Compound, System, Method, Remark, Result
in-plane Ti diffusion along the coincidence interface between Cu(111) and Si-terminated 3C-SiC(111), "near-coincidence 13:9 cell, rotated through 13.9°, SiC layer under -1.4% and -1.4% in-plane strain", PBEsol, the same calculation in r2SCAN missed its lab check; an idealized interface, "relative energy of substitutional Ti, referenced to the most stable Ti state there 0.00 eV; energy of the Ti–vacancy pair on the Cu lattice sites above the Ti ground-state configuration there 1.02 eV"
Ti diffusion along the Σ3 (110) twist grain boundary in bcc Mo, -, RPBE, the same calculation in r2SCAN missed its lab check, "relative energy of substitutional Ti, referenced to the most stable Ti state there 0.00 eV; energy of the Ti–vacancy pair on the Mo lattice sites above the Ti ground-state configuration there 2.44 eV"